Q: What does optB86b-vdW give for Pd2RhAl (P4/mmm)?
A: The volume is 14 Å³/atom.